Calculated properties

Crystal & Symmetry & Theory & Permittivity at 633 nm (ε1) & Permittivity at 633 nm (ε2) \\
\hline
intermetallic YScCuAl & F-43m & r2SCAN meta-GGA & -0.64 & 16 \\
calcium iridium boride (Ca2Ir2B) & Immm & r2SCAN meta-GGA & 7.3 & 11 \\
La2YPt4Ga3 & P-4m2 & r2SCAN meta-GGA & -1.7 & 14 \\
Pt2Ag4Au3 & P-1 & r2SCAN meta-GGA & -8.6 & 15 \\
intermetallic Pt4Ag3 & Cm & r2SCAN meta-GGA & -13 & 24 \\
calcium yttrium selenide (CaY3Se4) & I4/mmm & r2SCAN meta-GGA & -3.1 & 1.4 \\
intermetallic Sr3Pd2Ag4 & C2/m & r2SCAN meta-GGA & -2.6 & 14 \\
DyPt4In & F-43m & r2SCAN meta-GGA & 8.1 & 26 \\
intermetallic Sr3Sn4 & Immm & r2SCAN meta-GGA & 10 & 12 \\
intermetallic BaPd6Ga12 & R-3m & r2SCAN meta-GGA & -7.6 & 26 \\
intermetallic IrPtZnAl & P4mm & r2SCAN meta-GGA & -3.9 & 16 \\
zirconium copper silicide (ZrCuSi) & I4/mmm & r2SCAN meta-GGA & 8.2 & 18 \\
indium hafnium selenide (In2Hf3Se6) & C2/m & r2SCAN+rVV10 & 10 & 3.7 \\
intermetallic LaMgNi2Zn2 & P-3m1 & r2SCAN meta-GGA & -10 & 18 \\
ordered Zr0.5Ti0.5N & I41/amd & r2SCAN meta-GGA & -8.6 & 2.2 \\
cerium nickel ruthenium boride (CeNiRu2B2) & Cmmm & r2SCAN meta-GGA & 3.2 & 27 \\
MgPtAg2 & P4/mmm & r2SCAN meta-GGA & -11 & 9.9 \\
intermetallic Ti3NbPd & C2/m & r2SCAN meta-GGA & -4.9 & 19 \\
Sr2Pd3PtSi4 & P-4m2 & r2SCAN meta-GGA & -11 & 10 \\
intermetallic TaPt6Zn & P4/mmm & r2SCAN meta-GGA & 11 & 29 \\
intermetallic Y2IrAl & P21/m & r2SCAN meta-GGA & -7.5 & 13 \\
Y4SiSbSe2 & P2/m & r2SCAN+rVV10 & 6.6 & 9.8 \\
nickel gallium antimonide (Ni9GaSb2) & P4/mmm & r2SCAN meta-GGA & -14 & 23 \\
calcium copper silver antimonide (Ca2Cu3AgSb4) & P-4m2 & r2SCAN meta-GGA & 14 & 11 \\